Task: estimate the BEEF-vdW result for cubic Pt7Al (space group No. 225).
Answer: average DOS within approximately ±0.4 eV of the Fermi level 1.049 states/eV per atom

Q: What does OFR2 give for an As_N center (next to 3 Ca and 3 Zr) in rhombohedral Ca4Zr3TaN8 (space group No. 166) (1-in-16 replacement)?
A: The average DOS within approximately ±0.4 eV of the Fermi level is 0.147 states/eV per atom.

Q: What does r2SCAN+rVV10 give for tetragonal Ba2Au7Bi (space group No. 115)?
A: The average DOS within approximately ±0.4 eV of the Fermi level is 0.312 states/eV per atom.

Q: What does GGA-PBEsol give for a Cl_Te center in orthorhombic Cu2CdSnSe2Te2 (space group No. 42) (1-in-8 replacement)?
A: The average DOS within approximately ±0.4 eV of the Fermi level is 0.310 states/eV per atom.

Q: What does r²SCAN give for a neutral Nb-on-Ta antisite in TaNb2Mn3 (space group P4/mmm) (24-atom cell)?
A: The average DOS within approximately ±0.4 eV of the Fermi level is 0.341 states/eV per atom.

Q: What does LDA give for NiAs-type scandium monotelluride?
A: The average DOS within approximately ±0.4 eV of the Fermi level is 0.852 states/eV per atom.

Task: estimate the LDA result for a Pd_Pt center (next to 12 Pt) in cubic MgPt7 (space group No. 225) (1-in-28 replacement).
Answer: average DOS within approximately ±0.4 eV of the Fermi level 1.037 states/eV per atom

Q: What does HSE give for a Co_Pt center (site 1 of 2) in cubic Ti6Pt7Al16 (space group No. 225) (1-in-7 replacement)?
A: The average DOS within approximately ±0.4 eV of the Fermi level is 0.238 states/eV per atom.

Q: What does optB88-vdW give for Pt4In (space group C2/c)?
A: The average DOS within approximately ±0.4 eV of the Fermi level is 0.629 states/eV per atom.

Task: estimate the GGA-PBEsol result for a Zn_In center in hexagonal Mg4Pt2InAl (space group No. 187) (1-in-4 replacement) (remark: doubtful).
Answer: average DOS within approximately ±0.4 eV of the Fermi level 0.322 states/eV per atom

Task: estimate the rVV10 result for a Se_S center in rhombohedral V2CS2 (space group No. 166) (1-in-14 replacement).
Answer: average DOS within approximately ±0.4 eV of the Fermi level 0.405 states/eV per atom

Q: What does rev-vdW-DF2 give for a Mo_Pt center in A15 Nb3Pt (space group No. 223) (1-in-8 replacement)?
A: The average DOS within approximately ±0.4 eV of the Fermi level is 1.000 states/eV per atom.

Q: What does LDA give for a B_C center (site 1 of 3) in monoclinic Zr6C5 (space group No. 12) (1-in-15 replacement)?
A: The average DOS within approximately ±0.4 eV of the Fermi level is 0.311 states/eV per atom.

Q: What does WC give for an Au_Pd center in cubic PdCuAl2 (space group No. 225) (1-in-8 replacement)?
A: The average DOS within approximately ±0.4 eV of the Fermi level is 0.207 states/eV per atom.

Task: estimate the optB86b-vdW result for tetragonal Si11C (space group No. 115).
Answer: average DOS within approximately ±0.4 eV of the Fermi level 0.060 states/eV per atom

Q: What does r2SCAN+rVV10 give for alpha-Sr2VO4?
A: The average DOS within approximately ±0.4 eV of the Fermi level is 0.262 states/eV per atom, the spin polarisation near the Fermi level is 94.20 % and the highest spin moment of any atom is 0.851 Bohr magnetons.

Task: estimate the GGA-PBEsol result for a V_Mn⁰ center in tetragonal MnAu5Al (space group No. 123) (28 atoms/cell).
Answer: average DOS within approximately ±0.4 eV of the Fermi level 0.369 states/eV per atom, spin polarisation near the Fermi level -7.66 %, total spin magnetic moment of the cell 4.534 Bohr magnetons and highest spin moment of any atom 4.246 Bohr magnetons

Q: What does GGA-PBEsol give for a Sn_Al center (site 1 of 4) in rhombohedral CuAl3 (space group No. 166) (1-in-24 replacement)?
A: The average DOS within approximately ±0.4 eV of the Fermi level is 0.390 states/eV per atom.

Task: estimate the rVV10 result for trigonal ScGe2BiSe5 (space group No. 156).
Answer: average DOS within approximately ±0.4 eV of the Fermi level 0.256 states/eV per atom

Q: What does AM05 give for tetragonal Pd5CuSe8 (space group No. 119)?
A: The average DOS within approximately ±0.4 eV of the Fermi level is 0.508 states/eV per atom.

Q: What does mBEEF give for ScTiHf2Pd12 (space group I4/mmm)?
A: The average DOS within approximately ±0.4 eV of the Fermi level is 0.178 states/eV per atom and the mixing energy relative to ScHfPd6 and TiHfPd6 in the P4/mmm structure is -11.79 meV/atom.

Task: estimate the r²SCAN result for HfNbMnCo (space group F-43m).
Answer: average DOS within approximately ±0.4 eV of the Fermi level 0.510 states/eV per atom, spin polarisation near the Fermi level 50.00 % and highest spin moment of any atom 1.358 Bohr magnetons

Q: What does MS-B86bl give for a Se_O center (site 1 of 3) in γ-trititanium pentaoxide (1-in-20 replacement) (remark: doubtful: the average over energy may be far from the value at the Fermi level itself, and can even change the other way)?
A: The average DOS within approximately ±0.4 eV of the Fermi level is 0.614 states/eV per atom.

Q: What does mTASK give for a V_Ba⁰ center (9-fold site) in orthorhombic Ba2As (space group No. 62) (24 atoms/cell)?
A: The average DOS within approximately ±0.4 eV of the Fermi level is 0.434 states/eV per atom.